Calculated properties

Formula & Symmetry & Case & Method & Result \\
\hline
WCo3 & I4/mmm & (100) surface, 3.6 Å film & PBEsol & DOS within ~0.2 eV of EF 1.381 states/eV per atom; degree of spin polarisation around EF -39.99 %; max. atomic spin moment ms 1.143 Bohr magnetons \\
C6Cs2FeN6Ni & Fm-3m & neutral Cs vacancy, 32-atom cell & r²SCAN+rVV10 & total spin moment per cell 5 Bohr magnetons; max. atomic spin moment ms 1.736 Bohr magnetons \\